Simulation summary

- an adlayer of atomic Si on Co(0001), 0.85 nm² cell: r²SCAN+rVV10//rev-vdW-DF2 (remark: not checked against measurements) ΔEf per adsorbate at 1.2 nm^-2 vs. SiH4(g) and H2(g), mean -0.19 eV
- gallium arsenide (GaAs) in F-43m, sheared along [11-2] on (111) with all other stress components relaxed to a constant 2 GPa hydrostatic tension, stress and strain in excess of their hydrostatic values: r2SCAN Cauchy shear stress at 1.4% shear strain 0.53 GPa, Cauchy shear stress at 3.5% shear strain 1.28 GPa, Cauchy shear stress at 7% shear strain 2.41 GPa, Cauchy shear stress at 10.5% shear strain 3.39 GPa, Cauchy shear stress at 14% shear strain 4.21 GPa, Cauchy shear stress at 17.5% shear strain 4.91 GPa
- gas-phase reaction In(hfac) → In + hfac, hfac: hexafluoroacetylacetonato: PBE0-D3(BJ) In-O bond distance to the departing ligand in the reactant complex 2.292 Å, summed Wiberg-Mayer bond order to the departing ligand 0.75, Bader charge of the leaving ligand in the reactant -0.81 e, electronic bond dissociation energy without fragment relaxation 458 kJ mol⁻¹
- NiSi in Pnma, randomly placed interstitial O atoms, 3.1 per 100 lattice sites: r²SCAN on PBEsol geometries (remark: a cell changed shape, which a film might not allow) density of states at the Fermi level 0.26 states/(eV atom)